DFT results

[r2SCAN+rVV10] NO on the bare rhodium (111) surface, molecular adsorbate, areal density 1.01 nm⁻²: shortest bond length between an N atom of the adsorbate and an Rh atom of the surface = 2.00 angstrom, largest N-O bond length change, adsorbed minus free molecule = 0.055 angstrom